DFT results

crystal, space group, system, method, remark, result
TaSi2, P6222, "Sn on Si's site at the stacking fault on (0001), with a shift of 1/6[2-1-10]", PBEsol on r²SCAN geometries, not checked against measurements, "ΔE_seg (site adjacent to the fault plane, nearest position, negative = segregation favored) -0.134 eV; ΔE_seg (most favorable site near the fault, negative = segregation favored) -0.295 eV"
Si, Fd-3m, "Sc on Si's site at the coherent twin boundary on (111), charge -1", PBEsol on rescaled r²SCAN geometries (VASP), not checked against measurements; a lower structure may be missing, "ΔE_seg (site adjacent to the fault plane, nearest position, negative = segregation favored) -0.028 eV; ΔE_seg (most favorable site near the fault, negative = segregation favored) -0.358 eV"
Ag (elemental silver), Fm-3m, Sn_Ag at the (111) intrinsic stacking fault, PBEsol on rescaled r²SCAN geometries (VASP), not checked against measurements, "ΔE_seg (site adjacent to the fault plane, nearest position, negative = segregation favored) -0.063 eV"
Ge (germanium), Fd-3m, "S_Ge at the (111) intrinsic stacking fault, net charge 0 e", PBEsol on rescaled r²SCAN geometries (VASP), not checked against measurements; the reference site may not be converged; a lower structure may be missing, "ΔE_seg (site adjacent to the fault plane, nearest position, negative = segregation favored) -0.252 eV"
Al3Sc (scandium trialuminide), Pm-3m, "ruthenium on the aluminum sublattice at an SISF on (111), one half-crystal displaced by 1/3[-1-12] relative to the other", RPBE on r²SCAN geometries, not checked against measurements; the reference site may not be converged, "ΔE_seg (site adjacent to the fault plane, nearest position, negative = segregation favored) -0.281 eV"
Si in place of one Rh atom 0.8 Å below the Si-terminated MnP-type RhSi(011) surface, -, b < a < c setting, BEEF-vdW on rescaled rev-vdW-DF2 geometries, "the same calculation in rev-vdW-DF2 missed its lab check on pure metals; metastable, as a structure with a displaced host atom lies lower; reference state: a whole plane shifted sideways, so it may depend on the slab's size", segregation energy relative to the equivalent site 3.3 Å below the surface (negative if this site is favored) -0.47 eV
Rh (rhodium metal), Fm-3m, Ga substituting for Rh at the (111) coherent twin boundary, RPBE on r²SCAN geometries, not checked against measurements, "ΔE_seg (site adjacent to the fault plane, nearest position, negative = segregation favored) -0.061 eV; ΔE_seg (most favorable site near the fault, negative = segregation favored) -0.052 eV"
substitutional Hf at the Ir site 0.6 Å below the Si-terminated IrSi(011) surface, -, "lattice constants ordered b < a < c, hafnium displaced from the site upon relaxation", r²SCAN+rVV10 on rescaled rev-vdW-DF2 geometries, "the same calculation in rev-vdW-DF2 missed its lab check on pure metals; reference state: a whole plane shifted sideways, so it may depend on the slab's size", segregation energy relative to the equivalent site 3.5 Å below the surface (negative if this site is favored) 0.16 eV
GaAs, F-43m, "Ti on Ga's site at the coherent twin boundary on (111), a rotation twin, charge +1", r²SCAN (VASP), not checked against measurements; uncertain by about 0.005 eV from the potential step across the fault, "dopant segregation energy at the site closest to the fault plane, taken from the side of the polar fault with the lower dopant energy, negative values meaning segregation is favored -0.069 eV"
SiC (silicon carbide), P6_3mc, "substitutional Zr on the Si site at the (4,1) stacking fault on the (0001) plane, 4H stacking, Zhdanov indices ordered towards the Si face, total charge 0 e", PBEsol on rescaled r²SCAN geometries (VASP), not checked against measurements, "ΔE_seg = E(site nearest fault plane) − E(bulk cubic site) 0.180 eV; E_seg at the lowest-energy site near the fault (referenced to the cubic site in the bulk, negative means bound) 0.010 eV"
Ru (ruthenium metal), P6_3/mmc, Be_Ru at the unstable stacking fault along the 1/3[1-100] slip path on (0001), RPBE on r²SCAN geometries, not checked against measurements; the reference site may not be converged, "ΔE_seg (site adjacent to the fault plane, nearest position, negative = segregation favored) -0.415 eV"
Ti (titanium), P6_3/mmc, Cr_Ti at the (0001) I2 stacking fault, RPBE on r²SCAN geometries, not checked against measurements, "ΔE_seg (site adjacent to the fault plane, nearest position, negative = segregation favored) -0.021 eV; ΔE_seg (most favorable site near the fault, negative = segregation favored) -0.074 eV"
C, Fd-3m, "Sb on C's site at the coherent twin boundary on (111), charge +1", PBEsol on r²SCAN geometries, not checked against measurements, "ΔE_seg (site adjacent to the fault plane, nearest position, negative = segregation favored) -0.444 eV"
ZnTe, F-43m, "P on Te's site at the coherent twin boundary on (111), a rotation twin, charge -1", PBEsol on r²SCAN geometries, not checked against measurements, "dopant segregation energy at the site closest to the fault plane, taken from the side of the polar fault with the lower dopant energy, negative values meaning segregation is favored 0.029 eV; dopant segregation energy at the most favorable site near the fault, taken from the side of the polar fault with the lower dopant energy, negative values meaning segregation is favored 0.000 eV"
GaP (gallium(III) phosphide), F-43m, "Bi_P at the (110) APB, laterally displaced from the ideal structure, net charge 0 e (e > 0)", PBEsol on rescaled r²SCAN geometries (VASP), not checked against measurements; the reference site may not be converged, "ΔE_seg (site adjacent to the fault plane, nearest position, negative = segregation favored) -0.205 eV"
CdTe (cadmium telluride), F-43m, "N_Te at the (111) intrinsic stacking fault, net charge -1 e", PBEsol on r²SCAN geometries, not checked against measurements, "dopant segregation energy at the site closest to the fault plane, taken from the side of the polar fault with the lower dopant energy, negative values meaning segregation is favored 0.032 eV; dopant segregation energy at the most favorable site near the fault, taken from the side of the polar fault with the lower dopant energy, negative values meaning segregation is favored 0.017 eV"